First-principles data

tetragonal Ta$_{2}$Rh$_{2}$CuAu (#99), (2,2) superlattice by PET-OMAD-S (machine-learned potential) → ΔE$_{f}$ -0.35 eV/atom
Sc2HfIn (P4/mmm) by DFT-HSE06 → DOS near E$_{F}$ (about ±0.4 eV) 0.741 states/eV per atom
orthorhombic Ag$_{2}$BiSb (#51), (1,1) superlattice by DFT-r2SCAN → D$_{calc}$ 9.543 g/cm3, mean NN distance 2.911 Å, unit-cell parameter a 5.932 Å, b lattice parameter 4.154 Å, cell parameter along the c axis 7.717 Å, mean separation ⟨d⟩ between bismuth and its 12 closest neighbors 3.342 Å
tetragonal MgIr$_{2}$CoC (#123) by BLYP (remark: doubtful) → average volume per atom 13.4 A^3/atom
hexagonal ordered GdNiSn$_{0.5}$Ge$_{0.5}$ (#187), (1,1) superlattice by PET-OMat-S (machine-learned potential) → G$_{VRH}$ 30.81 GPa, E$_{VRH}$ 81.46 GPa, highest Γ-point phonon frequency of the simulation cell 230.7 1/cm, Poisson's ratio ν$_{H}$ in the Hill approximation 0.322, polycrystalline longitudinal sound velocity 3.707 km/s, v$_{t}$ (polycrystal) 1.900 km/s
ZrCuSiAs-type LaZnAsO by r2SCAN+rVV10 → ΔE$_{f}$ -2.14 eV/atom
orthorhombic Ta$_{5}$V$_{5}$Cu$_{2}$ (#47), (1,1) superlattice by DFT-HSE06 → calculated band-gap energy 0.00 eV
tetragonal CaGeN (#129) by DFT-PBEsol → DOS near E$_{F}$ (about ±0.4 eV) 0.166 states/eV per atom, G$_{VRH}$ 55.62 GPa, E$_{VRH}$ 138.2 GPa, elastic constant C$_{11}$ 130.5 GPa, elastic constant C$_{12}$ 69.00 GPa, elastic constant C$_{13}$ 36.63 GPa